Calculated properties

At the optB88-vdW//rev-vdW-DF2 level, OSiO(ads) → SiO(ads) + O(ads) on the Ru(10-15) surface (remark: the same calculation in rev-vdW-DF2 missed its lab check) shows an E_TS − E_IS, with the adsorbed reactant as initial state of 1.13 eV.